First-principles data

Q: What does PBE-D3(BJ) give for LAU-type SiO2 (250 K, 6 bar)?
A: The framework energy above the quartz analogue is 11.5 kJ/mol per T.